Calculated properties

DFT-r2SCAN gives W2Co3Ru3 (space group P-6m2) a formation energy of 0.05 eV per atom.